First-principles data

With r2SCAN, we obtain for a (2 0 -1)-oriented surface of CoV2Se4 [No. 12] (Se-terminated, with VSe beneath) a magnetization integrated within the sphere around each topmost V atom of 1.49 μB and a magnetization integrated within the sphere around each topmost Co atom of 2.28 μB.

Calculations on the (102) surface of Gd3BiO7 [P-1] (ending in 3 O over 3 O and O) with r2SCAN yield a magnetization integrated within the sphere around each topmost Gd atom of 6.83 μB.

With r2SCAN+U, we obtain for the (001) surface of NiGa2O4 [P4122] (ending in half a plane of Ga over NiGaO4) a magnetization integrated within the sphere around each topmost Ni atom of 1.63 μB.

Calculations on a (10-12)-oriented surface of LaCrTeO6 [No. 163] (terminated by 2 O, with 2 O and CrTe beneath) with r2SCAN+U yield a magnetization integrated within the sphere around each topmost Cr atom of 2.29 μB.

Calculations on a (0001)-oriented surface of MgRhTeO6 [No. 163] (terminated by a half layer of Mg, with 3 O beneath) with r2SCAN yield a magnetization integrated within the sphere around each topmost Rh atom of 0.47 μB.

Calculations on the (001) surface of UV3O10 [P-1] (ending in O over O) with r2SCAN+U yield a magnetization integrated within the sphere around each topmost V atom of 0.00 μB.

With r2SCAN, we obtain for a (1 1 0)-oriented surface of YCr2Al20 [No. 227] (terminated by a half layer of CrAl, with 2 Al beneath) a magnetization integrated within the sphere around each topmost Cr atom of 3.45 μB.

Calculations on the (10-10) surface of Dy3CoGaSe7 [P63] (ending in half a plane of Co over Se, Se, Se, Dy, Dy, Se, GaSe, Dy, Se, Se, Se, Se, Dy, GaSe, Se, Dy, Dy, Se, Se, Se and 2 Co) with r2SCAN (remark: 4f moments left out) yield a magnetization integrated within the sphere around each topmost Co atom of 2.18 μB.

With r2SCAN, we obtain for a (1 1 0)-oriented surface of PtVO4 [No. 109] (terminated by 2 O, with PtV beneath) a magnetization integrated within the sphere around each topmost V atom of 0.01 μB.

With r2SCAN, we obtain for the (011) surface of CaV3Sb4 [Fmmm] (ending in Sb over Sb) a magnetization integrated within the sphere around each topmost V atom of 2.15 μB.

Calculations on the (100) surface of CaMo2O4 [Fd-3m] (ending in half a plane of Mo over 2 O) with r2SCAN+U yield a magnetization integrated within the sphere around each topmost Mo atom of 1.23 μB.

With r2SCAN, we obtain for a (1 1 -1)-oriented surface of CaNbF6 [No. 12] (F-terminated, with CaNbF4 beneath) a magnetization integrated within the sphere around each topmost Nb atom of 0.44 μB.